Calculated properties

GW (G0W0 from r2SCAN) run on AgBi₃O₆ (P2/m) finished: quasiparticle weight at valence top = 0.72, quasiparticle weight at conduction bottom = 0.73
r2SCAN meta-GGA run on Ba₃Pt₄Ga₂ (C2/m) finished: electrons per atom (filled shells, Ba 5p) = 6.0, band centre from the Fermi level (filled shells, Ba 5p) = -13.72 eV, electrons per atom (filled shells, Pt 5d) = 9.2, band centre from the Fermi level (filled shells, Pt 5d) = -2.97 eV, electrons per atom (filled shells, Ga 4s) = 1.4, band centre from the Fermi level (filled shells, Ga 4s) = -6.59 eV
r2SCAN+rVV10 shifted to the HSE06 gap run on CuAsO₄ (C2/m) finished: calculated onset above band gap = 0.25 eV, onset of direct absorption at 10 per μm = 2.58 eV, direct absorption at 589 nm = 0.00 per μm, efficiency of an ideal solar cell 0.5 μm thick by direct absorption = 11.2 %
r2SCAN meta-GGA run on Cs3K2NpO6 (C2/m) finished: electrons per atom (filled shells, Cs 5p) = 5.9, band centre from the valence band top (filled shells, Cs 5p) = -7.82 eV, electrons per atom (filled shells, K 3p) = 6.0, band centre from the valence band top (filled shells, K 3p) = -12.23 eV, electrons per atom (filled shells, Np 6d) = 1.8, band centre from the valence band top (filled shells, Np 6d) = -2.51 eV
r2SCAN+rVV10 run on Tl(H₂)(SeH) (P2₁/c) finished: electron mass within layers = 0.50 m_e, electron density of states mass = 1.9 m_e, effective density of conduction states at 300 K = 6.5e+19 per cm³, distance to the next conduction band = 0.27 eV, hole mass = 1.8 m_e, hole mass within layers = 1.9 m_e
r2SCAN meta-GGA run on RbCr(SeO₄)₂ (P3̄) finished: mean spins with what they induce (Cr) = 3 μB
r2SCAN meta-GGA run on Sr₂Au₃ZnGe₄ (P4̄m2) finished: bulk modulus = 78 GPa
r2SCAN meta-GGA run on Y₂Rh₃Zn (R3̄m) finished: energy of formation = -0.77 eV/atom